PBEsol+D3(BJ) run on monoclinic Al2Ag2S3Te [C2] (remark: doubtful) finished: hole effective mass (harmonic mean over directions) = 0.452 m0
r²SCAN run on CoPd2PtSe6 [R-3] finished: lattice parameter along the a axis = 6.369 Å, length of lattice vector c = 16.64 Å, mass density = 8.018 g cm⁻³, average nearest-neighbor distance = 2.447 Å